Calculated properties

Task: estimate the B2GP-PLYP-D3(BJ)//ωB97X-D3(BJ) result for gaseous Ru(acac)(CO)⁺ (singlet, cation of: (acetylacetonato)(carbonyl)ruthenium).
Answer: electronic energy difference (triplet minus singlet) 0.21 eV

Q: What does PBE0-D3(BJ)//ωB97X-D3(BJ) give for gaseous Ru(PF3)3 (name: tris(trifluorophosphine)ruthenium) (remark: a ground state's spin is unsure)?
A: The electronic energy difference (triplet minus singlet) is 0.01 eV.